Simulation summary

TaNb3N4O4 [Cm] by DFT (r2SCAN) => enthalpy of mixing ΔH<sub>mix</sub> from the C2/m end members TaNO and NbNO 4.569 meV/atom